DFT results

With PBEsol, we obtain for C diffusion along the coincidence interface of Mo(001) with TiN(001) (8:9 coincidence cell, rotation angle 45°, TiN strained by -0.7% and -0.7%) (remark: the same calculation in r2SCAN missed its lab check; an idealized interface) a migration barrier of the interstitial C (along [010]) of 2.20 eV and a migration barrier of the interstitial C (along [-100]) of 2.20 eV.